First-principles data

## Ca2IrNi4Sb3 (space group No. 21), substitutional Ge impurity at the Sb site (4-fold site), 1 in 9
r2SCAN+SOC results
remark: doubtful: it includes the strain energy of another functional's geometry
ΔE_sub: 0.01 eV

## CoCu8NiPt4 (space group No. 10)
DFT (r2SCAN) results
density ρ: 13.02 g/cm³
average nearest-neighbour interatomic distance: 2.541 Å
unit-cell parameter a: 4.592 Å
b-axis length: 2.663 Å
cell length c: 14.75 Å
conventional unit cell angle β: 96.17 degrees

## cotunnite-type MnF2 (space group Pnma), (001) surface, 13.7 Å film
vdW-DF2 results
remark: not the ground state
magnetic moment per atom: 1.67 μ_B/atom

## Ni2O8SrV2 (space group No. 148), neutral vanadium-on-Sr antisite defect, 52-atom cell, from the pure elements
DFT-PBEsol results
ΔE_f: 5.08 eV